| Compound | Space group | System | Functional | Remark | Result |
|---|---|---|---|---|---|
| 4H-SiC | P63mc, no. 186 | carbon self-interstitial neighboring vanadium incorporated on the silicon sublattice, 4H, q = -1, point group C3v | RPBE at r2SCAN's lattice | - | carbon–carbon bond distance in the defect centre 1.389 Å |
| Ru(0001) with one hcp-bound O atom per four top-layer Ru atoms (2×2 periodicity) | - | C atom (in C10H9Ru; bonded to 2 C and Ru, and to 3 Ru of the surface) of the adsorbed product of the step RuCp2 → C10H9Ru* + H* (RuCp2 dissociates at a C-H bond of a ring), surface coverage 0.99 nm⁻² | r2SCAN+rVV10 | the product may have lower forms | internuclear distance of the carbon-carbon bond 1.47 Å; C–Ru bond length 2.19 Å; shortest C(adsorbate)–Ru(surface) bond length 2.07 Å; longest C–Ru bond length to the surface 2.56 Å; height h above the top non-H atom of the adsorbate-free slab 0.7 Å |
| bare RuAl(110) | - | C atom (in C10H8Co; bonded to 2 C and Co, and to 2 Ru of the surface; one of 2 alike) of reacted CoCp2 (split into C10H8Co (on Ru) and 2 × H (on Ru)), coverage 1.00 per nm² | r2SCAN+rVV10 | other products may be lower | internuclear distance of the carbon-carbon bond 1.47 Å; C–Co bond length 2.17 Å; shortest C(adsorbate)–Ru(surface) bond length 2.09 Å; longest C–Ru bond length to the surface 2.33 Å; height h above the top non-H atom of the adsorbate-free slab 1.9 Å |
| monoclinic ZrO2 | P21/c, no. 14 | C_O–C_O, C1-symmetric defect at the 3-fold O site, q = +2 | RPBE at r2SCAN's lattice | the structure may be metastable in r2SCAN | carbon–carbon bond distance in the defect centre 1.259 Å |
| corundum (Al2O3) | - | C_O–C_Al, C1-symmetric defect with net charge -3 | HSE06 at r2SCAN's lattice | - | carbon–carbon bond distance in the defect centre 1.244 Å |